Simulation summary

Compound  Space group  System  Functional  Remark  Surface energy σ [J/m²]
YScCr2O8  I-4m2  (100) surface, 3.5 Å film  DFT-HSE06  doubtful: it includes the strain energy of another functional's geometry  0.6
CdSn3Se4  R-3m  (10-10) surface, 4.8 Å film  DFT (LDA)  doubtful: it includes the strain energy of another functional's geometry  0.4
LaNi9In2(1 0 0) surface  P4/mbm  8.2 Å film  optPBE-vdW  doubtful: it includes the strain energy of another functional's geometry  1.7
MgPd2Ag6(0 0 1) surface  C2/m  12.0 Å film  EAM (force field)  -  1.3